First-principles data

Calculations on the band of the antisymmetric Si-Cl stretch of Cl bonded to Si (2 modes per cell) at the reacting site after the step O-H* + O-Si(SiCl3)Cl2* → (O)2Si(SiCl3)Cl* + HCl (earlier: Si2Cl6 binds at O-H and loses Cl as HCl; SiCl3 = trichlorosilyl) on OH-terminated amorphous InGaZnO4 (6.9 OH nm⁻²) (1.2 nm² per periodic cell) with rev-vdW-DF2 (remark: such values missed their lab check in r2SCAN+rVV10; one small patch, and a learned potential made the glass; the product may have lower forms) yield an intensity-weighted harmonic frequency ΣI_iω_i/ΣI_i of 554 cm-1. Calculations on the aqueous cleavage of the Si-As bond of SiH2(OH)-AsH2 (a cluster model of arsenic-doped silicon) by HF2⁻ with NH4⁺ (3 further explicit waters, etchant at 1 mol/L, its parts already together, associative path) with ωB97M-V/SMD//B3LYP-D4 (remark: this method missed its lab check; the change with temperature is unreliable) yield a Gibbs free energy barrier at 80 °C (largest rise from the reactants or any preceding minimum) of 61.4 kJ/mol and a log10 of the Eyring rate constant per bond (s⁻¹) at 80 °C and 1 M preassociated etchant of 3.8. With rev-vdW-DF2, we obtain for Hf in place of one Si atom 2.6 Å below the Si/Ti-terminated Ti5Si3(0001) surface (remark: this method missed its lab check on pure metals) an E_f(Hf_Si) with respect to solid Hf and Si of 3.40 eV and an E_seg (vs. equivalent site 5.1 Å deep, negative when this site is preferred) of -0.35 eV. With r2SCAN meta-GGA, we obtain for substitutional V on the Si site at a pure-edge threading dislocation (b = a) in hexagonal silicon carbide (P6_3mc, hexagonal) (4H polytype, b = 1/3⟨11-20⟩, line direction [0001], slip plane (1-100), lowest-energy core found, defect spacing 10.1 Å along the line) (remark: an electronic state is unsure) a shortest interatomic distance to V at the core in charge state -1 of 1.86 Å, a Loewdin partial charge of the vanadium atom at the dislocation core, for overall defect charge -1 of 0.99 e, a Hirshfeld-projected atomic moment of vanadium at the dislocation core for defect charge -1 of 1.40 μ_B, a lowest-energy site to core center distance (q = -1) of 0.8 Å and a percentage excess in Voronoi volume, in the pristine core, at its preferred site in charge state -1 of 36.3 %.